First-principles data

harmonic transition-state theory on r²SCAN+rVV10//rev-vdW-DF2 predicts that the reaction Si2Cl6* → 2 SiCl3* on Si-terminated tetragonal MoSi2(112) precovered with 3.2 N(CH3)2 per nm² (1.24 nm² cell) (remark: the same calculation in rev-vdW-DF2 missed its lab check on clean surfaces' barriers; DFT didn't follow the whole path; may be too fast, as any rise to the separated fragments isn't counted; further bonds break past the saddle) has a decadic logarithm of the forward rate coefficient in s⁻¹ at 200 °C of -9.5, a decadic logarithm of the forward rate coefficient in s⁻¹ at 300 °C of -5.9, a decadic logarithm of the forward rate coefficient in s⁻¹ at 400 °C of -3.3 and a log₁₀ of the reaction probability per gas-surface collision at 300 °C, without blocking by the layer of -17.9.